Calculated properties

S at the [1-10]-tilt Σ3 (111) symmetric grain boundary in bcc Mo, interstitial, 1.45 solute atoms/nm²; LAK + Landauer transport (remark: the same calculation in r2SCAN missed its lab check on pure metals' clean boundaries; may not be converged); ΔRA relative to the clean boundary 0.075 fΩ m²; RA product 0.883 fΩ m²; electron reflection coefficient R (mean) 50.6 %; area-normalized Landauer conductance 0.5736 ×10¹⁵ S/m²
freestanding (011)-oriented HfO2 thin film 8 cation layers thick, cut from the ferroelectric orthorhombic Pca2_1 phase, biaxially strained by -1.5%, bare surfaces, polar axis [001], surface polarity assigned as cut; r²SCAN+rVV10 (remark: not checked against measurements; the film left that phase as it relaxed, and what it became depends on the search); mean cation–O bond length for 3-coordinate O on the positively polarized surface 2.13 angstrom; avg. Bader charge of O (CN = 3, +P surface) -1.31 e
gas-phase reaction Ru(PhEt)(tBu-dad) → Ru(tBu-dad) + PhEt, PhEt: ethylbenzene, tBu-dad: 1,4-di-tert-butyl-1,4-diazabutadiene; r²SCAN-D4//PBE0-D3(BJ) (remark: not checked against measurements; the program warned about an electronic state; a ground state's spin is unsure); DH_298 (bond dissociation enthalpy) 288.5 kJ/mol
attack of H3PO4(aq) that breaks the Si–N bond of Si(NH2)2F-N(SiH3)2 (a cluster representing silicon nitride), 3 additional explicit water molecules, 1 M etchant, associative mechanism; LC-ωPBE-D3(BJ)/SMD//B3LYP-D4 (remark: this method missed its lab check; in ωB97M-V/SMD it lies below a neighboring minimum, so is no barrier from that side); Gibbs free energy of the fourth transition state (H transfer) relative to the separated reactants at 25 °C -79.8 kJ/mol
reaction in which H2O2 oxidizes the Si-Si bond of the silicon model cluster SiH2(OH)-SiH2SiH3 in water, stepwise oxidative pathway, 1 M etchant, 3 added explicit waters; ωB97M-V/SMD//B3LYP-D4 (remark: this method missed its lab check; the change with temperature is unreliable); overall free-energy barrier ΔG‡ (80 °C, largest climb from the reactants or any earlier minimum) 118.9 kJ/mol; base-10 logarithm of the per-bond Eyring rate in s⁻¹ at 80 °C and an etchant concentration of 1 mol L⁻¹ -4.7
silylation channel of the gas-phase TaI5 + SiH2Cl2 reaction leading to Ta(SiHCl2)I4 + HI; transition-state theory with Eckart tunneling on PBE0-D3(BJ)//ωB97X-D3(BJ) (remark: not checked against measurements); common logarithm of the high-pressure limiting rate coefficient in cm³ molecule⁻¹ s⁻¹ at 100 °C -28.0; common logarithm of the high-pressure limiting rate coefficient in cm³ molecule⁻¹ s⁻¹ at 200 °C -25.4; common logarithm of the high-pressure limiting rate coefficient in cm³ molecule⁻¹ s⁻¹ at 300 °C -23.6; common logarithm of the high-pressure limiting rate coefficient in cm³ molecule⁻¹ s⁻¹ at 400 °C -22.4
CH3(ads) → CH2(ads) + H(ads) on Al3Sc(111) with mixed Al/Sc termination; optB88-vdW//rev-vdW-DF2 (remark: not checked against measurements); reaction energy for separately adsorbed reactants and products -0.34 eV
C5H7O2⁻ binding to [Al(H2O)6]³⁺ in water to give [Al(C5H7O2)(H2O)4]²⁺ with release of 2 H2O, ligand, in any protonation state: acetylacetonate; LC-ωPBE-D3(BJ)/SMD//B3LYP-D4 with no outer waters (remark: the same calculation in ωB97M-V/SMD missed its lab check; the method's mean absolute error on like measurements is 8.8 log units); log10 of the stability constant at 25 °C 25.1
CH3CH2CH2(ads) → CH3CHCH2(ads) + H(ads) on the Rh(111) surface; rev-vdW-DF2 (remark: not checked against measurements); reaction energy for separately adsorbed reactants and products -0.46 eV
La-doped HfO2/SiO2 dielectric stack on the (001) surface of silicon, O atom (bonded to 1 Si at 1.61 Å and 1 Hf at 1.96 Å with an angle of 133°; 1.3 Å into the amorphous SiO2 from the SiO2/HfO2 interface nearest the channel's lower face) in a stack; hybrid DFT (HSE06) (remark: one small model of the interface); ground-state IAO charge of O -0.84 e
TaRuTe4 [Pmn21], crystal structure from r²SCAN, cell edges a, b, c in order of increasing length; r²SCAN with spin–orbit coupling + Boltzmann transport with a constant mean free path (remark: the same calculation in r2SCAN missed its lab check; without dispersion, so weakly bound layers or chains may lie too far apart; so anisotropic that a polycrystal's value can lie far from the mean); 295 K Hall concentration (unsigned, from the mean Hall coefficient) 0.397 ×10²² cm⁻³
isolated H⁰–As⁰ atom pair, lowest unrestricted SCF solution located; scalar-relativistic r²SCAN; number of unpaired electrons (n_α − n_β) at r = 0.05 Å 2; number of unpaired electrons (n_α − n_β) at r = 0.07 Å 2; number of unpaired electrons (n_α − n_β) at r = 0.1 Å 2; number of unpaired electrons (n_α − n_β) at r = 0.125 Å 2; number of unpaired electrons (n_α − n_β) at r = 0.15 Å 2; number of unpaired electrons (n_α − n_β) at r = 0.2 Å 2
the Σ5 (310)[001] symmetric tilt grain boundary in fcc Au; RPBE (remark: the same calculation in r2SCAN missed its lab check); grain boundary formation energy 0.330 J m⁻²
scandium-doped wurtzite AlN (16.7% of cation sites), unstressed, one Al40Sc8N48 SQS, uniform polarity inversion across the flat-layer hexagonal state; DFT-PBEsol (remark: the same calculation in r2SCAN+rVV10 missed its lab check; real films switch at far lower fields); forward-switching intrinsic E_c, from the steepest gradient of the energy–polarization path 17.3 MV/cm; intrinsic coercive field for backward switching, from the steepest slope of the energy path 17.4 MV/cm
a-InGaZnO4 obtained at a quenching rate of 3 K ps⁻¹, O atom (bonded to 1 In, 1 Ga and 1 Zn; 2.12 Å from the defect) at an O vacancy (charge +2; the missing O was bonded to 1 Ga and 2 Zn; nearest metals Ga at 2.0 Å, Zn at 2.1 Å, Zn at 2.7 Å, Ga at 3.1 Å and Ga at 3.1 Å); HSE06 on r²SCAN geometries (remark: such values missed their lab check; a learned potential made the glass; the structure isn't a minimum in HSE06; includes a lasting rearrangement of the glass); oxygen-17 quadrupolar coupling C_Q 5.01 MHz
HNMe2 adsorbed on α-cristobalite SiO2(101) with 4.9 Si-CH3 per nm², not dissociated, surface concentration 0.61E14 cm-2; r²SCAN+rVV10; surface deformation energy 0.03 eV; adsorbate preparation energy 0.01 eV; adsorbate-surface interaction energy E_int at the adsorbed geometry -0.43 eV; nonlocal correlation contribution to the adsorption energy (dispersion) -0.23 eV
B3 aluminium phosphide, substitutional H impurity at the P site (HP), charge state +2, off-center H, free-carrier scattering neglected; HSE06 (partly with r²SCAN force constants) + T-matrix and Boltzmann transport (remark: the same calculation in r2SCAN missed its lab check on dopants that give free carriers; the defect's scattering is probably a little low); critical defect density n_c for a 10% loss of lattice thermal conductivity (LTC) at room temperature 4.1e+18 per cm³; critical defect density n_c for a 50% loss of lattice thermal conductivity (LTC) at room temperature 5.1e+19 per cm³
o-ZrO2 (Pca2₁, polar), stress-free, single domain, axis 1 the long one and 3 along the polarization as counted from fluorite; DFT-PBEsol (remark: not checked against measurements); elastic modulus C11 368 GPa; elastic modulus C22 376 GPa; elastic modulus C33 364 GPa; elastic modulus C23 125 GPa; elastic modulus C13 113 GPa; elastic modulus C12 146 GPa
gaseous (CH3)2CHNHNNC(CH3)2; ωB97M-V//ωB97X-D3(BJ) (remark: not checked against measurements); adiabatic electron affinity EA_ad 0.53 eV
gas-phase reaction WOF4(PMe3) → WOF4 + PMe3; r²SCAN-D4//PBE0-D3(BJ) (remark: this method missed its lab check); DH_298 (bond dissociation enthalpy) 92.6 kJ/mol
MoO2Cl2 adsorbed on the clean Ni(111) surface, coverage 1.20 per nm², reacted: split into MoO2Cl (on Ni) and Cl (on Ni), 1 Mo-Cl bond opened; vdW-DF2 (remark: the same calculation in r2SCAN+rVV10 missed its lab check; other products may be lower); reactive adsorption energy from the gas (negative if exothermic) -1.60 eV
cubic gallium antimonide, substitutional Te impurity at the Sb site (TeSb), net charge +1 e; DFT-PBEsol (remark: the host's gap nearly or wholly closes in this functional); k_stretch(Te–Ga) for the 4 nearest Ga atoms 2.9 eV/Å²
non-crystalline In–Ga–Zn oxide with [In]:[Ga]:[Zn] = 4:1:1, O atom (bonded to 2 In, 1 Ga and 1 Zn at 1.88 to 2.33 Å), pristine, quenched model 1; r²SCAN with semicore states (remark: such values missed their lab check; a learned potential made the glass); oxygen-17 quadrupolar coupling C_Q 3.87 MHz
isolated Ir⁰–Pt⁰ atom pair, lowest-lying state found, measured from the free-atom dissociation limit; scalar-relativistic r²SCAN (remark: not checked against measurements; lacks spin-orbit coupling, which matters here); interatomic potential energy U(r) at r = 1.8 Å 1.907 eV; interatomic potential energy U(r) at r = 2 Å -2.388 eV; interatomic potential energy U(r) at r = 2.2 Å -3.749 eV
one Ag atom on substrate-free monolayer 1H-WSe2 with an isolated O_Se point defect in the top Se sublayer, at its adsorption site for approach from above, sheet supercell of 81 atoms; r²SCAN+rVV10; energy of the highest occupied state referenced to the atom-side vacuum level -4.37 eV; ε_LUMO relative to E_vac on the atom's side -3.81 eV
CH3CCH on the Si-terminated (111) surface of CoSi2; optB88-vdW//rev-vdW-DF2 (remark: the same calculation in rev-vdW-DF2 missed its lab check); adsorption energy E_ads (negative = bound) -2.28 eV; reaction energy of formation from gaseous CH4 and gaseous H2 2.49 eV
Si(100) (2×1) reconstructed surface with every dimer atom capped by one H, reaction MoOF4 → MoOF4* (in which the surface's Si-H bond parts), at a gas pressure of 10 Pa, in a 1.18 nm² simulation cell; transition-state theory on optB88-vdW//r²SCAN+rVV10 (remark: r2SCAN+rVV10 missed its lab check on sticking probabilities; a higher saddle may lie on the way; a spin crossing wasn't calculated; an electron probably moves on adsorption; its electronic state is in doubt; the path was followed in a higher electronic state; with estimated vibrations); log10 k_fwd (k_fwd in s⁻¹, adsorbed reactant) at 250 °C 0.8
gas-phase proton-transfer reaction TiF4 + N2H4 → Ti(NH2NH)F3 + HF; ωB97M-V//ωB97X-D3(BJ) (remark: this method missed its lab check on transition metals' reaction enthalpies); ΔH_r(T = 298 K) 46.7 kJ/mol; reaction free energy ΔG at 100 °C and 1 bar 48.1 kJ/mol; reaction free energy ΔG at 200 °C and 1 bar 48.3 kJ/mol; reaction free energy ΔG at 300 °C and 1 bar 48.1 kJ/mol; reaction free energy ΔG at 400 °C and 1 bar 47.8 kJ/mol
an adlayer of SiF on Si-terminated NiSi2(111), 1.15 nm² cell; RPBE//rev-vdW-DF2 (remark: not checked against measurements; the surface itself rearranges); mean energy of formation per adspecies at a surface density of 11.3 nm⁻², relative to HF(g), SiH4(g) and H2(g) -0.66 eV
gas-phase reaction CoCp2 + Si(NH2)4 → Co(NHSi(NH2)3)Cp + CpH, second reactant: a molecular model of an amino group; surface modeled: silicon nitride; r²SCAN-D4//ωB97X-D3(BJ) (remark: not checked against measurements; the new group bends back onto the metal, which a surface may not allow; a ground state's spin is unsure); ΔH_r(T = 298 K) 120.1 kJ/mol
amorphous In-Ga-Zn oxide (In:Ga:Zn = 2:1:2), O atom (neighbours In at 2.08 Å (which has 5 O), In at 2.11 Å (5 O), In at 2.11 Å (6 O)), defect-free, quenched sample 2, 1 eV broadening, energy scale calibrated to ZnO's measured peak; r²SCAN with a full core hole (remark: such values missed their lab check; a learned potential made the glass); O K-edge absorption onset at a cross section of 0.25 Mb 531.23 eV; center of gravity of the O K-edge absorption from 528 to 548 eV 538.24 eV; X-ray absorption peak energy E_p (O K edge, 1st of 2 peaks) 533.2 eV; absorption peak position E_peak at the O K edge (peak 2 of 2) 539.8 eV
the gas-phase oxidative addition Ru(CO)4 + NH3 → RuH(NH2)(CO)4; ωB97X-D3(BJ); Hirshfeld charge of Ru in the first reactant 0.13 e; R_N–H (reacting bond in reactant 2) 1.01 angstrom; Mayer bond order in reactant 2 of the N–H bond involved in the reaction 1.00; net atomic charge of N in the second reactant from Hirshfeld analysis -0.33 e